Simulation summary

- inverse trirutile V$_2$WO$_6$, point defect Au$_\text{W}$, 1 in 4: r²SCAN (remark: doubtful) substitution energy 6.46 eV
- ScNi5Ga7 (Imm2), Si substituting for Ga (next to 7 Ga, 6 Ni and 1 Sc), 14.3% Si: GGA-PBEsol (remark: doubtful: the average over energy may be far from the value at the Fermi level itself, and can even change the other way) density of states within about 0.4 eV of the Fermi level 0.463 states/eV per atom
- HfGe$_2$SiO$_8$ (C2/m), point defect Sb$_\text{Ge}$, 1 in 4: HSE calculated widest gap near the Fermi level 2.724 eV, calculated gap between filled and empty levels 0.000 eV
- Ti2Mn3Si (P63/mmc), (10-10) surface, 12.2 Å film: GGA-PBEsol mean distance to the nearest neighbour 2.412 Å, distance between the film's outermost nuclei 11.28 Å, shortest distance between two atoms 2.021 Å